Calculated properties

Compound & Space group & Case & Theory & Remark & Result \\
\hline
Ga$_{2}$Al$_{2}$P$_{3}$As & R3m & - & SCAN & doubtful: it includes the strain energy of another functional's geometry & formation energy per atom -0.56 eV/atom \\
Pt5Cu & P4/mmm & - & MS-PBEl & - & formation energy per atom -0.05 eV/atom \\
SrCu2O2 & I41/amd & +1.6% uniaxial strain along [110] & r2SCAN+D4 & without LO-TO splitting & top zone-centre optical mode 614 cm-1 \\
PbSi$_{5}$C$_{4}$Ge$_{2}$ & P3m1 & - & LAK & - & atomic volume 15.3 Å3/atom \\
Al$_{4}$N$_{2}$PAs & Pm & - & PET-OMAD-S (machine-learned potential) & - & atomic volume 15.4 Å3/atom \\
columbium & Fddd & +1.5% biaxial strain in the (010) plane, other dimensions held & PET-OMAD-S (machine-learned potential) & - & total energy per atom referenced to zero strain 7.958 meV/atom; mean in-plane normal stress in the tension-positive convention 4.620 GPa \\
CsRb$_{5}$OTe$_{2}$ & Cm & - & DFT (r2SCAN) & - & avg. NN distance (Cs) 2.801 Å; avg. NN distance (Rb) 2.743 Å \\
SrMn$_{2}$F$_{6}$ & P$\bar{3}$1m & - & LDA+U & - & maximum spin magnetic moment on a single atom 4.662 μB \\
Cd$_{6}$Be$_{2}$Se$_{5}$Te$_{3}$ & P3m1 & - & DFT (r2SCAN) & - & lowest zone-center optical phonon frequency (negative if imaginary) 16.10 cm-1 \\
YPd$_{2}$Al$_{3}$ & P6/mmm & -1.5% biaxial strain in the (10-10) plane & DFT-PBEsol & - & atomic volume 16.9 Å3/atom \\
LiCu$_{3}$ & Pmm2 & - & AM05 & - & atomic volume 11.6 Å3/atom \\
MgCdZn$_{2}$Te$_{4}$ & Amm2 & - & hybrid DFT (HSE06) & - & calculated band gap E$_{g}$ 2.09 eV \\
Na$_{3}$Ba$_{3}$AsSb$_{2}$ & P$\bar{6}$2m & - & DFT-PBEsol & - & calculated smallest direct gap 0.630 eV \\
ScZrIr$_{2}$ & P4/mmm & - & hybrid DFT (HSE06) & - & atomic volume 17.1 Å3/atom \\
In3IrAu2 & P4/mmm & on the lattice of Mg3IrAu2 & DFT (LDA) & - & electronic density of states near the Fermi level (within about 0.2 eV) 0.399 states/eV per atom \\
Ga$_{2}$Se$_{3}$S$_{2}$ & Cm & - & r2SCAN+D3(BJ) & - & formation energy per atom -0.45 eV/atom \\